DFT results

[r2SCAN+D3(BJ)] InGaAl2N4 (I-42m), Sn substituting for Al, 1 in 8: substitution energy = 4.75 eV
[HSE06] CoSnF₆ (cobalt tin fluoride) (#148), Mn_Co center, 1 of 4 replaced (remark: doubtful: it includes the strain energy of another functional's geometry): substitution energy = -1.15 eV
[HSE06] delafossite copper aluminum oxide (#166), Zr_Cu center, 1 of 16 replaced: substitution energy = 1.11 eV
[MACE-MPA-0 (machine-learned potential)] Ce2Ni5C3 (P4/mbm), Si substituting for C (7-fold site), 1 in 12: substitution energy = 1.00 eV
[MACE-MPA-0 (machine-learned potential)] YCuS₂ (yttrium copper sulfide) (#62), Se_S center (4-fold site), 1 of 16 replaced: substitution energy = 0.41 eV
[PET-OMat-S (machine-learned potential)] 1T-VS2 (P-3m1), C substituting for S, 1 in 18 (remark: doubtful: it includes the strain energy of another functional's geometry): substitution energy = 2.85 eV
[PBEsol] TaNb₂N₃ (tantalum niobium nitride) (#44), C_N center (site 4 of 4), 1 of 12 replaced: substitution energy = 1.86 eV
[mBEEF] InGa₅Sb₆ (indium gallium antimonide) (#146), As_Sb center (site 4 of 4), 1 of 24 replaced (remark: doubtful: it includes the strain energy of another functional's geometry): substitution energy = -0.11 eV
[OFR2] MgSc2Zr (P4/mmm), W substituting for Zr, 1 in 8 (remark: doubtful: it includes the strain energy of another functional's geometry): substitution energy = 1.06 eV
[LDA] CaMgP (calcium magnesium phosphide) (#139), In_Mg center, 1 of 10 replaced (remark: doubtful: the cell isn't fully relaxed): substitution energy = 0.36 eV
[PBEsol] orthorhombic MnAl₆, In_Al center (site 1 of 3), 1 of 24 replaced: substitution energy = 0.86 eV
[PBEsol] Ir3Co (C2/m), Au substituting for Ir (next to 3 Co and 9 Ir), 1 in 27: substitution energy = 1.08 eV
[r²SCAN] Cr (Pm-3n), Mn substituting for Cr (14-fold site), 1 in 32: substitution energy = 0.43 eV
[r²SCAN] NaGeSbO₅ (#15), Sn_Ge center, 1 of 6 replaced: substitution energy = 1.21 eV
[SevenNet-0+D3(BJ) (machine-learned potential)] MgB₇ (magnesium heptaboride) (#74), Sn_B center (site 5 of 5), 1 of 56 replaced: substitution energy = 3.47 eV
[r²SCAN] Ba₄SiCl₄ (#12), La_Ba center (next to 4 Cl and 2 Si), 1 of 12 replaced (remark: doubtful): substitution energy = 0.35 eV